DFT results

ZnGeN2 (zinc germanium nitride) (#160) (-1.6% biaxial strain in the (0001) plane) was studied in PBEsol, where its calculated band gap equals 0.00 eV. Experiment gives unstrained ZnGeN2 (Pna21) a band gap of 3.2 eV.
Within vdW-DF-cx, HfO8Si2Sn (#47) is found to have a calculated Eg (direct) of 1.568 eV.
Within PET-OMat-S (machine-learned potential), Co2Ir (#71) is found to have a mean atomic volume of 11.9 Å³/atom.
Within PBE, AlGaSc2Se6 (#146) is found to have a crystal density of 4.607 g/cm3, a mean nearest-neighbour distance of 2.604 angstrom, a lattice parameter along the a axis of 6.607 angstrom, a lattice constant c of 18.89 angstrom and an avg. NN distance at the Se site (4 neighbors) of 2.667 angstrom.